DFT results

[one-shot HSE06 on r2SCAN+rVV10 orbitals and geometries] a free-standing (101) film of 8 cation layers cut from polar orthorhombic (Pca21) Hf0.5Zr0.5O2, polar axis c, Hf and Zr in alternate planes, at +1.5% biaxial strain, with 1 × (OH⁻ added on the positive face and H⁺ added on the negative face) per 38 Å² cell (remark: not checked against measurements; the bare film is only metastable; sensitive to the arrangement of H): IP − IP_bare (each from the bulk valence band edge and averaged over both faces) = 0.15 eV
[HSE06 on r2SCAN+rVV10 geometries] unsupported 8-cation-layer HfO2 (110) slab cleaved from the tetragonal P42/nmc phase, indexed on a 3.6 × 3.6 × 5.2 Å cell, with 2 H2O taken up on each face per 26 Å² cell (remark: not checked against measurements; the bare film is only metastable; it may have no barrier to the lower form; sensitive to the arrangement of H; only metastable): IP − IP_bare (each from the bulk valence band edge and averaged over both faces) = -2.25 eV